AlInScY [P4mm, tetragonal]; vdW-DF3-opt2; density of states within about 0.4 eV of the Fermi energy: 0.642 states/eV per atom
TaMgGe, (001) slab, thickness: approx. 14 Å, indexing: ordered cell; HSE06; density of states within about 0.2 eV of the Fermi energy: 0.467 states/eV per atom
Nb5Au2 [I4/mmm], neutral Nb-on-Au antisite, 35-atom cell, Au-rich; PBEsol; E_f: 0.9 eV
ordered In0.125Ga0.75Al0.125N [F-43m, cubic], neutral interstitial copper, supercell size: 32 atoms, reference: pure elements; HSE06 (remark: doubtful: it includes the strain energy of another functional's geometry); E_f: 5.0 eV
TaYN2 (10-10) [R-3m, rhombohedral], 5.6 Å thick film; PBEsol; surface formation energy: 2.4 J m⁻²
GaAlP2 [C2/m], (100) surface, 19.3 Å film; PET-OMAD-S+D3(BJ) (machine-learned potential); surface formation energy: 0.8 J m⁻²
Ba2GeTe5 [Cm], neutral Ba vacancy, 32-atom cell, from the pure elements; r2SCAN (remark: doubtful: it includes the strain energy of another functional's geometry); E_f: 5.0 eV
Mg3ZnGe2O8 [R-3m]; GW (G0W0 from HSE06); calculated largest energy gap near the Fermi level: 5.619 eV; calculated energy separation between the highest filled and lowest empty states: 5.619 eV
CuMgBaAs2 (100) [I-4m2, tetragonal], 4.2 Å thick film; r2SCAN; work function Φ: 4.0 eV
Mo2W2Ta3 (010) [P-1, triclinic], 11.9 Å thick film; EAM (force field); surface formation energy: 2.5 J m⁻²
Au2CuSn [R3m]; PBEsol; formation energy per atom: 0.0 eV atom⁻¹
hexagonal lutetium trihydride, neutral missing hydrogen atom (next to 9 H and 3 Lu), 24 atoms per supercell; HSE06 (remark: doubtful: the moment doesn't fit the electron count, so bands are partly filled on this k-mesh); calculated largest energy gap near the Fermi level: 0.242 eV; calculated energy separation between the highest filled and lowest empty states: 0.000 eV; net spin magnetisation per cell: 0.750 μ_B; largest atomic spin magnetic moment: 0.043 μ_B